Simulation summary

r²SCAN+U run on Co7Na9NiO32Tl3W6 (space group P1) finished: magnetic moment per atom = 0.0 μB/atom
r²SCAN+U run on CCoO6W (space group P2_1/c) finished: cell volume per atom = 11 Å³ per atom
DFT (r2SCAN) run on CeIrOs (space group Imma) finished: cell volume per atom = 18 Å³ per atom
DFT (r2SCAN) run on C2Mn2Mo (space group Cmcm) finished: maximum on-site magnetic moment = 2.79 μ_B, magnetisation μ_0M = 1.27 T, absolute spin polarisation at the Fermi level = 17 %, energy change from FM to the most stable non-FM ordering = 7 meV per magnetic atom
DFT (r2SCAN) run on Ba10Mo10O29 (space group P4/m), (110)-oriented surface finished: surface formation energy = 1.3 J m-2
vdW-DF3-opt2 run on Pd3S6Sb2 (space group R-3m), nonmagnetic calculation finished: cell volume per atom = 27 Å³ per atom
hybrid DFT (HSE06) run on GeO4V (space group Cmmm) finished: theoretical E_gap = 3.0 eV
DFT (r2SCAN) run on Ba2Cu2Se3 (space group P2_1/m) finished: crystal density = 5.73 g/cm3, decomposition energy (negative if stable) = 39 meV per atom, E_coh = 4.17 eV atom⁻¹